First-principles data

Within r2SCAN+rVV10, an Y2CrMnO6(010) slab [P21/c, No. 14] (8.5 Å film) (remark: not the ground state) is found to have an electron affinity of 3.8 eV.
An atomically thin sheet of CdI2 [P-3m1, No. 164] (2 layers) was studied in HSE06+D3, where its electron affinity equals 3.6 eV.
Within HSE, a MoGe2O6(001) slab [C2/c, No. 15] (5.3 Å film) (remark: doubtful: this k-mesh is coarse for a metal) is found to have an electron affinity of 4.2 eV.
Within GGA-PBEsol, an ordered CdSe0.5Te0.5(010) slab [Cm, No. 8] (8.9 Å film) is found to have an electron affinity of 4.0 eV.
Within PBEsol+D3(BJ), the (101) surface of RbCaF3 [P4/mbm] (14.5 Å film) is found to have an electron affinity of 1.9 eV.
Within r2SCAN+D3(BJ)-ATM, a sheet of YPSe4 [P-1] (1 layer) is found to have an electron affinity of 4.5 eV.
Within MS1, a MgPb2S3(010) slab [Immm, No. 71] (11.5 Å film) is found to have an electron affinity of 3.0 eV.
Within HSEsol, the (10-10) surface of CdCo2F6 [P-31m] (17.9 Å film) (remark: doubtful: the cells may be in different spin or electronic states, so their differences needn't come from the stated change) is found to have an electron affinity of 3.1 eV.
Within r²SCAN, an atomically thin sheet of CoC4N2H4Cl2 is found to have an electron affinity of 4.2 eV.
an ordered In0.5Ga0.5As0.5Sb0.5(110) slab [P2221, No. 17] (8.6 Å film) was studied in GGA-PBEsol, where its electron affinity equals 3.9 eV.
The (11-20) surface of KIrF6 [R-3m] (7.6 Å film) was studied in r2SCAN+rVV10, where its electron affinity equals 7.0 eV.
The (100) surface of Li2MgTiO4 [I-4m2] (8.1 Å film) was studied in HSE, where its electron affinity equals 1.9 eV.
Within r2SCAN+rVV10, a PbB2Se4(100) slab [I422, No. 97] (3.7 Å film) is found to have an electron affinity of 4.4 eV.
a RbCl2(100) slab [I4/mmm, No. 139] (11.2 Å film) was studied in LDA, where its electron affinity equals 3.6 eV.
The neutral Va_S defect (next to 1 Pt and 2 Sn) in a sheet of Sn2PtS6 (27-atom cell) was studied in HSE (remark: doubtful), where its electron affinity equals 4.5 eV.
Within HSE, an atomically thin sheet of YSiTe3 is found to have an electron affinity of 4.5 eV.
Within rVV10, a sheet of Hf3Zr2SSe9 [Cm] (1 layer) is found to have an electron affinity of 5.2 eV.
Within GGA-PBEsol, a (001) film of CaTiF6 (about 8 Å thick) is found to have an electron affinity of 4.7 eV.
Within r2SCAN+D4, a Sr3SiO(001) slab [Pnma, No. 62] (3.5 Å film) is found to have an electron affinity of 2.2 eV.
a RbAu2PSe4(010) slab [I222, No. 23] (16.0 Å film) was studied in GGA-PBEsol, where its electron affinity equals 3.7 eV.
a BaCaPb(101) slab [P4/nmm, No. 129] (8.9 Å film) was studied in rev-vdW-DF2, where its electron affinity equals 3.6 eV.
Within GGA-PBEsol, the (010) surface of ScNbO4 [C2/c] (10.5 Å film) (remark: doubtful: the cells may differ in a second way, such as a distortion that only some of them made, so their differences needn't come from the stated change) is found to have an electron affinity of 3.3 eV.
Within HSE, the (11-20) surface of PtFeO2 [R-3m] (5.6 Å film) (remark: doubtful) is found to have an electron affinity of 4.5 eV.
The Se_Br defect in a sheet of ordered ScOCl0.5Br0.5 (1 in 4) was studied in HSEsol (remark: doubtful), where its electron affinity equals 6.1 eV.